DFT results

Calculations on Cs2HfF6 in Fm-3m with r²SCAN yield a net moment of 0.00 μB per atom.

Calculations on Mn3WO6 in R3 with r²SCAN+U yield a net moment of 0.50 μB per atom.

Calculations on SbAs in P213 with r²SCAN yield a net moment of 0.00 μB per atom.

With r²SCAN, we obtain for KLu2Au3 in P4/mmm a net moment of 0.00 μB per atom.

Calculations on KBiF6 in Fm-3m with r²SCAN yield a net moment of 0.00 μB per atom.

Calculations on Zr2N2ICl in Pmm2 with r²SCAN+rVV10 yield a net moment of 0.00 μB per atom.

Calculations on CaCl2 in P42/nmc with r²SCAN+rVV10 yield a net moment of 0.00 μB per atom.

With GGA-PBEsol, we obtain for CsRh2As2 in I4/mmm a net moment of 0.00 μB per atom.

Calculations on Li2CuTaO4 in C2/c with r²SCAN yield a net moment of 0.00 μB per atom.

Calculations on Na2HSI in R3m with HSE06+D3 yield a net moment of 0.00 μB per atom.

With r²SCAN, we obtain for Cs2KHgH4F in I4/mcm a net moment of 0.00 μB per atom.

With r²SCAN, we obtain for La3NiPd4 in P-6 a net moment of 0.00 μB per atom.

Calculations on Na2ZrCl6 in P21/c with r²SCAN+rVV10 yield a net moment of 0.00 μB per atom.

Calculations on P8O19 in Pm with r²SCAN+rVV10 yield a net moment of 0.00 μB per atom.

With r²SCAN, we obtain for Mg2Pt4Si in P4/mmm a net moment of 0.00 μB per atom.

Calculations on TlCa2SbTe4 in Cmmm with r²SCAN+rVV10 yield a net moment of 0.00 μB per atom.

Calculations on Sn2Ta2O7 in Fd-3m with r²SCAN yield a net moment of 0.00 μB per atom.

Calculations on NaY2AgS4 in P2/m with r²SCAN yield a net moment of 0.00 μB per atom.

With r²SCAN, we obtain for Na3VO4 in P21 a net moment of 0.00 μB per atom.

Calculations on CsBrCl2 in R-3m with r²SCAN+rVV10 yield a net moment of 0.00 μB per atom.

With r²SCAN, we obtain for Y2Ru2Te in P63/mmc (remark: the magnetic order is undecided) a net moment of 0.00 μB per atom.

With r²SCAN, we obtain for BaNiSn2Bi in I4mm a net moment of 0.00 μB per atom.

Calculations on BaCuIrS3 in Cmcm with r²SCAN yield a net moment of 0.00 μB per atom.

With r²SCAN, we obtain for Ba2PbSbO6 in Fm-3m a net moment of 0.00 μB per atom.

Calculations on Sn2TeSe in Pmn21 with r²SCAN+rVV10 yield a net moment of 0.00 μB per atom.

With r²SCAN+rVV10, we obtain for CaBe2Cl6 in C2/c a net moment of 0.00 μB per atom.

Calculations on Li2CaMg2Tl5 in P4/mmm with GGA-PBEsol yield a net moment of 0.00 μB per atom.

Calculations on HfBeB in P-6m2 with r²SCAN yield a net moment of 0.00 μB per atom.

With r²SCAN, we obtain for PbBi2Ta2O9 in Fmm2 a net moment of 0.00 μB per atom.

Calculations on LuBi2S4Cl in C2/m with r²SCAN+rVV10 yield a net moment of 0.00 μB per atom.

With r²SCAN, we obtain for LiMg2Zr in P4/mmm (remark: the magnetic order is undecided) a net moment of 0.00 μB per atom.

With r²SCAN, we obtain for YPtSi in P-6m2 a net moment of 0.00 μB per atom.